Task: estimate the DFT-r2SCAN result for the 21 non-hydroxyl O atoms (those within 4 Å of the defect) at an O vacancy holding two H (charge +2; as one H on metal and a hydroxyl; the missing O was bonded to 2 In and 2 Zn; nearest metals Zn at 1.9 Å, Zn at 2.0 Å, In at 2.3 Å, In at 2.7 Å and Ga at 3.5 Å) in low-density amorphous InGaZnO$_4$ (5.24 g/cm³) (remark: not checked against measurements; a learned potential made the glass; without the cell's charged background, about 0.2 eV higher per unit of positive charge).
Answer: mean initial-state chemical shift in O 1s binding energy with respect to the same sites in the defect-free host 0.07 eV